[optPBE-vdW] TlBiSTe [R3m]: volume = 32 Å³ per atom
[DFT-LDA] Sc₄FeAl₃ [P4/mmm], (001)-plane biaxial strain: +0.8%: density of states within about 0.2 eV of the Fermi level = 0.411 states/eV per atom